Rb4WO5 [I4] | mBJ | theoretical energy band gap 4.9 eV
anti-CdI2-type Ti2O [P-3m1], strained +2.25% in shear between [0001] and [1-100] | TM | theoretical energy band gap 0.0 eV